α-cristobalite SiO$_2$(101) surface with 4.9 single silanol groups per nm², band of the antisymmetric Hf-Cl stretch of Cl bonded to Hf (one mode per cell) at the reacting site before the step O-HfCl3* + MeOH → O-HfCl2(OMe)* + HCl (earlier: HfCl4 binds at O-H and loses Cl as HCl), in-plane cell area of 1.6 nm² by PBEsol (remark: such values missed their lab check in r2SCAN+rVV10; less sure, as it couples to atoms that were held) => harmonic frequency 348 cm^-1